Calculated properties

Calculations on Ca2NiIr4P3 (space group P-4m2) with r2SCAN yield a plasma frequency of 2.16 eV, a rms Fermi velocity of 2.33 ×10⁵ m/s, a resistivity times mean free path of 27.6 ×10⁻¹⁶ Ω m², a lowest plasma frequency of 1.31 eV, a highest plasma frequency of 2.47 eV and a resistivity times mean free path along best axis of 21.1 ×10⁻¹⁶ Ω m².

Calculations on Sr2AuIn2 (space group C2/m) with r2SCAN yield an electrons per atom (filled shells, Au 5d) of 9.7, a band centre from the Fermi level (filled shells, Au 5d) of -4.59 eV, an electrons per atom (filled shells, In 5s) of 1.5, a band centre from the Fermi level (filled shells, In 5s) of -5.32 eV, an electrons per atom (filled shells, In 5p) of 2.8 and a band centre from the Fermi level (filled shells, In 5p) of -1.70 eV.

Calculations on CsPuCl6 (space group P-31c) with r2SCAN+rVV10 yield a theoretical band gap of 1.2 eV.

With r2SCAN, we obtain for Nb2V3Si (space group P6_3/mmc) an interband ε2 (0.5 eV) of 96, an interband ε2 (0.75 eV) of 59, an interband ε2 (1 eV) of 47, an interband ε2 (1.25 eV) of 42, an interband ε2 (1.5 eV) of 37 and an interband ε2 (2 eV) of 29.

With r2SCAN+rVV10 shifted to the HSE06 gap, we obtain for Li2BaHfCl8 (space group C2/m) a refractive index at 589 nm (along b) of 1.76, a refractive index at 589 nm (nearly perpendicular to the ab plane) of 1.78 and a refractive index at 589 nm (at 5° from a) of 1.81.

Calculations on Sc5CoNi4 (space group P4/mmm) with r2SCAN yield a mean Bader charge (Sc) of 1.47 e, a mean Bader charge (Co) of -1.46 e and a mean Bader charge (Ni) of -1.47 e.

With r2SCAN, we obtain for Hf2NbTe (space group P4/mmm) a mean Bader charge (Hf) of 0.79 e, a mean Bader charge (Nb) of -0.34 e and a mean Bader charge (Te) of -1.24 e.

With r2SCAN, we obtain for SrPt3Zn2 (space group P6/mmm) a reflectance (450 nm) of 62 %, a reflectance (550 nm) of 58 %, a reflectance (633 nm) of 54 % and a reflectance (650 nm) of 54 %.

With r2SCAN, we obtain for MnPdAuIn (space group F-43m) an interband ε2 (3 eV) of 11 and an interband ε2 (5 eV) of 6.4.

With r2SCAN, we obtain for Zr5N6 (space group C2/m) a shear modulus of 147 GPa, a Young's modulus of 360 GPa, a Poisson ratio of 0.23, a density of 6.33 g/cm³, a hydrostatic bulk modulus of 219 GPa and a universal anisotropy index of 0.03.

Calculations on NaSr2CrF8 (space group P2_1/c) with r2SCAN+U yield an elastic constant (C11) of 70.0 GPa, an elastic constant (C12) of 47.7 GPa, an elastic constant (C13) of 28.9 GPa, an elastic constant (C22) of 112 GPa, an elastic constant (C23) of 34.8 GPa and an elastic constant (C33) of 112 GPa.

Calculations on Li4Cr3Sn2V3O16 (space group P1) with r2SCAN+U yield a volume of 10 Å³/atom.